{"compound": "hcp Li", "space_group": "No. 194", "method": "DFT-HSE06", "Debye characteristic temperature from elastic data [K]": 385.9, "expt.": "Debye temperature = 355 K (hcp, calorimetric, low-temperature limit)"}